First-principles data

monoclinic Al₅InN₆ (space group No. 12) by PBE0 -> calculated band gap 5.5 eV